Calculated properties

Task: estimate the HSE06 on r2SCAN+rVV10 geometries result for 2H-WSe2 (space group P63/mmc) with Mo replacing 4.17% of the W atoms (6.7×10²⁰ cm⁻³) (non-SOC calculation, bulk layered phase, ordered array of charge-neutral dopants, undoped lattice constants from r2SCAN+rVV10) (remark: not checked against measurements).
Answer: change in VBM energy due to doping, with the host atom cores as reference -0.006 eV, remaining spectral weight at the top of the valence band 100 %, atom-projected weight of Mo at the valence band edge EV 4.0 %, conduction-band shift ΔEc relative to the undoped crystal, aligned at the host cores -0.009 eV, remaining spectral weight at the bottom of the conduction band 99 % and atom-projected weight of Mo at the conduction band edge EC 7.4 %

Q: What does r2SCAN+rVV10//rev-vdW-DF2 give for the reaction Rh(CH3)(CO)2* + H* → Rh(CO)2* + CH4* on the Rh(100) surface (remark: the same calculation in rev-vdW-DF2 missed its lab check; the saddle is only one stage's, and another may be higher; DFT didn't follow the whole path)?
A: The transition-state energy relative to the separately adsorbed reactants is 0.63 eV.

Task: estimate the LAK on r2SCAN geometries result for an O atom (bonded to 3 Ga; 2.66 Å from the defect) (the higher in coupling of 2 such) at an O vacancy holding two H (charge 0; as two H on metals; the missing O was bonded to 3 Ga; nearest metals Ga at 1.7 Å, Ga at 1.9 Å, Ga at 2.3 Å, Ga at 3.3 Å and Ga at 3.4 Å) in Ga-Zn-O in the amorphous phase (Ga:Zn at. ratio 5:1) (remark: such values missed their lab check; a learned potential made the glass).
Answer: C_Q (e²qQ/h) of ¹⁷O 5.79 MHz

Task: estimate the rev-vdW-DF2 result for a PtSe2-supported SnSSe layer (S-Sn-Se upward) in AbC AcB registry (stacking sequence read from the bottom up, capital letters denote anions, lattice-matched by strain) (remark: not checked against measurements; rough, as the gap is nearly or fully closed; sensitive to the choice of valence shells).
Answer: spacing of the atomic planes bounding the van der Waals gap 2.888 angstrom

Task: estimate the one-shot HSE06 on r2SCAN+rVV10 orbitals and geometries result for a free-standing HfO2 slab (parent phase: polar orthorhombic Pca21, orientation: (011), cation layers: 8) ([001] polar axis, 1×2 in-plane cell, 1 OH⁻ per 74 Å² cell bound to the positive side, each balanced by one H⁺ bound to the negative side) (remark: not checked against measurements; sensitive to the arrangement of H; the k-mesh can miss a band edge).
Answer: ionization potential of the positively poled surface 6.95 eV, ionization energy (IE) at the face with negative polarization charge 7.33 eV, Eea (positively polarised face) 1.79 eV, P− surface electron affinity 2.18 eV and theoretical band-gap energy (counting any surface states) 5.2 eV

Q: What does HSE06 on r2SCAN geometries give for an In atom (bonded to 5 O; 3.59 Å from the defect) at interstitial H (charge -1; as a hydroxyl; nearest metals Zn at 2.4 Å, In at 2.5 Å, Zn at 2.6 Å, In at 2.8 Å and In at 3.1 Å) in In-Zn-O in the amorphous phase (In:Zn at. ratio 2:1) (remark: such values missed their lab check, which had only other elements; a learned potential made the glass; metals trap two of the electrons, and in HSE06 such forms are almost never as stable as charge +1; includes a lasting rearrangement of the glass)?
A: The ¹¹⁵In quadrupolar coupling constant C_Q is -93 MHz.

Task: estimate the ωB97M-V//ωB97X-D3(BJ) result for the gas-phase ligand exchange SnH3(CH3) + AlH3 → SnH4 + AlH2(CH3) (remark: not checked against measurements).
Answer: activation enthalpy at 298 K relative to the separated reactants on the singlet surface 43.8 kJ mol⁻¹

Task: estimate the DD-PBE0 on HSE06 geometries result for the complex formed by La at the Zr position and N at the O position in zircon (ZrSiO4) (charge +1, spin 1/2, about C1 symmetry, nucleus: N with 1 O at 1.37 Å, 1 Si at 1.81 Å, 1 Zr at 2.26 Å and 1 La at 2.64 Å, part of the defect and with the most spin) (remark: a lower, rearranged state exists).
Answer: ¹⁴N Fermi contact hyperfine constant 38.7 MHz, axial part b of the ¹⁴N hyperfine interaction (A∥ = a_iso + 2b) 37.0 MHz, CQ(¹⁴N) -6.71 MHz and spin-up minus spin-down electron count in the atom's Voronoi cell 0.675 electrons

Q: What does r2SCAN on HSE06 geometries give for the complex formed by As at the N position and H at an interstitial site in α-gallium mononitride (charge 0, spin 1/2, about Cs symmetry, nucleus: H with 1 N at 1.06 Å and 1 Ga at 1.82 Å, part of the defect, 1.82 Å from the atom with the most spin) (remark: this charge is never the stable one)?
A: The A_iso(¹H) is -40.7 MHz, the ¹H anisotropic hyperfine constant b (A∥ = a + 2b) is 39.0 MHz and the spin-up minus spin-down electron count in the atom's Voronoi cell is 0.219 electrons.

Task: estimate the RPBE result for ScN (space group Fm-3m) (in shear on (001) along [110], other stresses relaxed) (remark: the same calculation in r2SCAN missed its lab check; in r2SCAN an instability sets in before the peak).
Answer: ideal shear strength (first maximum of the true stress) 26.1 GPa

Task: estimate the RPBE//rev-vdW-DF2 result for the reaction Ru(acac)2(CO)2* → Ru(acac)2(CO)* + CO* on Ru(0001) precovered with 4.4 C2H5 per nm² (1.59 nm² cell, acac: acetylacetonate) (remark: the layer rearranges into a higher form than its reference, and a lower one may exist; the search may have missed a lower arrangement of the layer; the reactant is unbound in this method, so this means little).
Answer: activation energy from the adsorbed reactant 0.55 eV

Q: What does RPBE on r2SCAN geometries give for Pt interstitial migration in zirconium boride (space group P6/mmm) (remark: not checked against measurements; a lower path may be missing)?
A: The in-plane migration barrier, (001) plane is 4.21 eV, the upper bound on the migration barrier for three-dimensional diffusion is 4.25 eV and the migration barrier for purely interstitial diffusion, without occupying a host lattice site is 0.31 eV.

Task: estimate the r2SCAN+rVV10 result for SiMe2(NMe2)2 adsorbed on bare β-Si3N4(0001) (molecularly adsorbed at 0.67 per nm²) (remark: the surface is metastable, as it has a lower form; at best metastable, as a reacted form is lower in r2SCAN+rVV10).
Answer: total Bader charge summed over the adsorbate atoms, net of nuclear charge 0.00 e and adsorption-induced vacuum level shift -1.43 eV

Q: What does r2SCAN-D4/SMD//B3LYP-D4 give for the rupture of the Si–Si bond in SiH(SiH3)F-SiH3 (a cluster representing silicon) by hydrolysis in aqueous medium with H3PO4 as promoter (1 M etchant, 3 more waters treated explicitly, associative channel) (remark: this method missed its lab check)?
A: The activation free energy at 25 °C (largest rise from the reactants or any earlier minimum) is 99.3 kJ mol⁻¹ and the log₁₀(k_TST/s⁻¹) per bond (25 °C, [etchant] = 1 M) is -4.6.

Task: estimate the HISS result for near-interfacial V_O defect with one H atom added, a-HfO2 on a-Al2O3 (at a depth of 5.0 Å in amorphous Al2O3 from interface 1) (remark: one site in one model; includes a wider rearrangement of the stack; an unsure charge correction; not checked against measurements).
Answer: detachment energy of hydrogen as a free atom, with the charge state staying at +1 3.56 eV

Q: What does HSE06 on r2SCAN geometries give for interstitial H at the perfect screw dislocation in BN (space group F-43m) (Burgers vector 1/2⟨110⟩, line along ⟨110⟩, lowest core structure found, one defect per 10.2 Å of line) (remark: the same calculation in r2SCAN missed its lab check in Si)?
A: The binding energy to the dislocation in charge state +1 (positive = attractive) is 2.93 eV, the binding energy to the dislocation in charge state 0 (positive = attractive) is 3.89 eV and the binding energy to the dislocation in charge state -1 (positive = attractive) is 4.52 eV.